Calculations on orthorhombic Ti$_3$Gd$_2$Ge$_4$ (Pnma) with r2SCAN yield a heat of formation of -0.85 eV per atom.
Calculations on orthorhombic Ag$_3$CuBa$_4$ (Pmm2) with r2SCAN yield a heat of formation of -0.18 eV per atom.
Calculations on orthorhombic HgCuSCl (Pbam) with r2SCAN+rVV10 yield a heat of formation of -0.51 eV per atom.
With r2SCAN, we obtain for tetragonal Rh$_2$LaB$_2$ (I4/mmm) a heat of formation of -0.72 eV per atom.